DFT results

Within HSE06+BSE, cubic zinc peroxide (+3% biaxial strain parallel to (001), zero out-of-plane strain) is found to have a lowest direct exciton binding energy of 0.926 eV, an excitation energy of the lowest-lying bright excitonic state of 3.417 eV and a 589 nm refractive index with excitonic contributions included of 1.928.
Within HSE06+BSE, Sc2TiO5 (Cmcm) is found to have a lowest direct exciton binding energy of 0.902 eV, an excitation energy of the lowest-lying bright excitonic state of 4.156 eV and a 589 nm refractive index with excitonic contributions included of 2.185.
boron nitride (No. 187) was studied in HSE06+BSE, where its lowest direct exciton binding energy equals 0.683 eV, its excitation energy of the lowest-lying bright excitonic state equals 5.133 eV and its 589 nm refractive index with excitonic contributions included equals 2.177. In the lab, BN (hBN, P63/mmc) shows an exciton binding energy of 149 meV (single crystal, optical absorption and cathodoluminescence). In the lab, BN (zincblende, F-43m) shows a refractive index of 2.1.
Within HSE06+BSE, LaYO2Se (No. 107) (remark: doubtful) is found to have a lowest direct exciton binding energy of 0.446 eV, an excitation energy of the lowest-lying bright excitonic state of 3.072 eV and a 589 nm refractive index with excitonic contributions included of 2.582.